Task: estimate the PET-OMat-S+D3(BJ) (machine-learned potential) result for Zr3S2Se4 (R3, #146).
Answer: bulk elastic modulus 40 GPa

Q: What does MACE-MPA-0 (machine-learned potential) give for CaS2 (Immm)?
A: The bulk elastic modulus is 46 GPa.

Task: estimate the HSE12s result for Mg2YPd3 (P4/mmm, #123).
Answer: bulk elastic modulus 90 GPa

Q: What does DFT-PBEsol give for InGa2B2Sb5 (R3m, #160)?
A: The bulk elastic modulus is 60 GPa.

Task: estimate the DFT-PBEsol result for CaPdAuP2 (I-4m2, #119).
Answer: bulk elastic modulus 110 GPa

Q: What does DFT-r2SCAN give for K2PtCl4 (P4/mmm, #123)?
A: The bulk elastic modulus is 16 GPa.

Q: What does PET-MAD-S 1.6 (machine-learned potential) give for MoV2C2 (R-3m, #166)?
A: The bulk elastic modulus is 245 GPa.

Task: estimate the DFT (LDA) result for Ru4AlGe3 (Im-3m, #229).
Answer: bulk elastic modulus 250 GPa

Task: estimate the DFT-r2SCAN result for Co4Si3Ge5 (P-43m).
Answer: bulk elastic modulus 150 GPa

Q: What does PET-OMAD-S+D3(BJ) (machine-learned potential) give for ScSiSe3 (R-3)?
A: The bulk elastic modulus is 42 GPa.

Task: estimate the PET-MAD-S 1.6+D3(BJ) (machine-learned potential) result for InAl4As4P (R3m).
Answer: bulk elastic modulus 69 GPa

Q: What does DFT-PBEsol give for SbInS3 (P21/m, #11)?
A: The bulk elastic modulus is 25 GPa.

Q: What does SevenNet-0 (machine-learned potential) give for MgZnSi2O6 (I222)?
A: The bulk elastic modulus is 121 GPa.

Task: estimate the DFT-PBEsol result for YTlSSe (P-6m2, #187).
Answer: bulk elastic modulus 48 GPa

Q: What does DFT-PBEsol give for YPt3Ga4 (P4/mmm)?
A: The bulk elastic modulus is 134 GPa.

Q: What does DFT-PBEsol give for HfPdCu4 (F-43m, #216)?
A: The bulk elastic modulus is 180 GPa.

Task: estimate the DFT-PBEsol result for Pb2CdSnSe4 (R-3m).
Answer: bulk elastic modulus 58 GPa

Q: What does HSE06+D3(BJ) give for Hf3S4Se2 (P3m1, #156)?
A: The bulk elastic modulus is 45 GPa.

Task: estimate the DFT-PBEsol result for TiIr2Cu (P4/mmm, #123).
Answer: bulk elastic modulus 266 GPa

Task: estimate the rVV10 result for Hf2ZrS3Te3 (P3m1, #156).
Answer: bulk elastic modulus 33 GPa

Task: estimate the DFT-PBEsol result for Li2TlAsO4 (I-42m).
Answer: bulk elastic modulus 60 GPa

Task: estimate the DFT-PBEsol result for MgBePb2As4 (I-4, #82).
Answer: bulk elastic modulus 52 GPa

Task: estimate the DFT (LDA) result for Sr2ZnTe2F2 (P-4m2).
Answer: bulk elastic modulus 56 GPa

Q: What does PET-OMat-S (machine-learned potential) give for ScPtPd2 (P4/mmm, #123)?
A: The bulk elastic modulus is 158 GPa.